Computed values

## NaMnO4 (sodium manganate(VII)) (P21/c), point defect Re_{Mn}, 1 in 4
DFT-r2SCAN results
substitutional energy: -2.88 eV

## Cu2TeY2 (P-6m2)
DFT-PBEsol results
incompressibility: 78 GPa

## CGe3Si3Sn (R3m)
PET-OMat-S (machine-learned potential) results
incompressibility: 78 GPa

## Au2GaSr (P63/mmc), point defect Pt_{Au}, 1 in 16
DFT-PBEsol results
substitutional energy: -0.46 eV

## CNP2Ti4 (P-3m1)
PET-OMAD-S (machine-learned potential) results
lowest ω_opt(Γ) (< 0 if imaginary): 165.0 cm⁻¹

## CuNb5 (P4/mmm)
DFT-PBEsol results
elastic modulus C33: 264.9 GPa
elastic modulus C44: 30.61 GPa
Poisson's ratio (Voigt–Reuss–Hill average): 0.393
longitudinal acoustic velocity (polycrystalline average): 5.182 km s⁻¹
transverse wave speed cT in a polycrystalline solid: 2.177 km s⁻¹
θD from the mean sound velocity: 287.7 K

## In8Te3Se3S2 (Pm), neutral S-on-Se antisite (site 3 of 3), 32-atom cell
DD-r2SCANH results
computed largest gap near EF: 1.421 eV
computed energy gap between occupied and unoccupied states: 1.421 eV

## FeIrPdRh (P4mm), point defect V_{Fe}⁰, 32-atom cell
DFT-r2SCAN results
mean outward relaxation of the nearest neighbours around the defect: -0.033 angstrom
largest displacement of a host atom: 0.081 angstrom

## AgHS (Ama2), (110) surface, 6.5 Å film
DFT-r2SCAN results
VBM depth below vacuum: 5.68 eV

## Au2Ba8P(100) (C2/m), 6.6 Å film
DFT-HSE06 results
remark: doubtful: it includes the strain energy of another functional's geometry
specific surface energy: 0.32 J m-2

## Cl4F3HK2V2 (Fmmm)
DFT-r2SCAN results
remark: doubtful: it includes the strain energy of another functional's geometry
alloy formation enthalpy from the P4/mmm parent compounds KVF2Cl2 and KVH2Cl2: 0.632 meV/atom

## Cu2Ga3Sc3 (Cmcm), point defect Lu_{Sc} (next to 4 Cu, 7 Ga and 4 Sc), 1 in 18
DFT-PBEsol results
substitutional energy: 0.06 eV

## Y2IrIn (P4/mmm), neutral Y-on-Ir antisite, 32-atom cell
DFT-HSE06 results
mean density of states in a window of roughly ±0.4 eV centred on EF: 0.467 states/eV per atom

## Te8Ti3V (R-3m), sheet, 1 layer
DFT-r2SCAN results
computed energy gap: 0.00 eV

## MoS8SnW2 (Pmm2), point defect I_{S} (next to 1 Mo and 2 W), 1 in 16
rVV10 results
mean density of states in a window of roughly ±0.4 eV centred on EF: 0.305 states/eV per atom

## Ti5Si3 (pentatitanium trisilicide) (P63/mcm), point defect Nb_{Ti} (15-fold site), 5% Nb
DFT-PBEsol results
mean density of states in a window of roughly ±0.4 eV centred on EF: 0.730 states/eV per atom

## Ni3O6Pt (R3), point defect Co_{Ni} (site 3 of 3), 1 in 12
DFT-HSE06 results
net μ_spin per cell: 1 μ_B

## Mo2Ti2V(0001) (R-3m), 9.0 Å film
DFT-r2SCAN results
work function Φ: 3.48 eV

## LaMg6Sc (P4/mmm), point defect W_{Sc}, 1 in 4
DFT-HSE06 results
remark: doubtful: it includes the strain energy of another functional's geometry
substitutional energy: 3.66 eV

## CdPb2STe2(11-20) (P-3m1), 6.5 Å film
PET-MAD-S 1.6 (machine-learned potential) results
specific surface energy: 0.36 J m-2

## FeNi, (110) film, about 10 Å thick ({110} on the underlying cubic axes), with Co for the outermost Fe
DFT-PBEsol results
avg. NN distance rNN: 2.397 angstrom
thickness d from the bottommost to the topmost atom: 8.420 angstrom
minimum distance d_min from a substitution site to any atom in the rest of the slab: 2.368 angstrom

## HfO6SiZn2 (R3)
DFT-r2SCAN results
formation energy from the elements: -2.64 eV/atom

## Ca2IrO4 (Cmmm)
DFT-r2SCAN results
cell length a: 6.763 angstrom
b: 9.107 angstrom
c: 3.243 angstrom
theoretical density: 5.592 g/cc
avg. NN distance rNN: 2.121 angstrom
average distance between Ca and its 6 nearest neighbours: 2.344 angstrom

## Ge6Sn (Imm2)
r2SCAN+rVV10 results
mean density of states in a window of roughly ±0.4 eV centred on EF: 0.034 states/eV per atom

## BaNi3Ga2 (P-1), (100) surface, 8.2 Å film
DFT-PBEsol results
specific surface energy: 1.23 J m-2

## IrLaOSb(100) (P4/nmm), 10.5 Å film
DFT-r2SCAN results
specific surface energy: 1.05 J m-2

## SnGe2SSe2 (P3m1)
DFT (LDA) results
remark: doubtful: it includes the strain energy of another functional's geometry
formation energy from the elements: -0.35 eV/atom

## As2Ba2Mn3O2(100) (I4/mmm), 5.9 Å film
DFT-r2SCAN results
remark: not the ground state
magnetic moment per atom: 1.23 μ_B/atom

## CdS3SeZn3 (Cm)
DFT-HSE06 results
shortest nearest-neighbor distance: 2.333 angstrom

## Al2As5Ga3(100) (I-4m2), 4.0 Å film
TM results
CBM depth below vacuum: 3.66 eV

## Ta5Nb4 (Fmmm)
optB88-vdW results
remark: doubtful: it includes the strain energy of another functional's geometry
formation energy from the elements: 0.00 eV/atom

## Cd3HgTe4 (I-42m), Al substituting for Cd (site 2 of 2), 1 in 15
DFT-PBEsol results
remark: doubtful
substitutional energy: 0.47 eV